Simulation summary

HfPtSi2 in #26, (010) slab, 6.8 Å film by DFT (LDA) (remark: doubtful: it includes the strain energy of another functional's geometry) => surface energy 2.9 J/m2